DFT results

formula; case; theory; remark; change in the ferromagnetic slab's spin moment on coating [μB per molecule]
Co(0001) (clean surface); ordered monolayer of the thiol C8H18S (R-SH → RS* + ½ H2, R = octyl), 5.44 molecules/nm², 2 per cell; optB88-vdW on rev-vdW-DF2 geometries; "not checked against measurements; uncertain by about 0.2 μB"; -0.5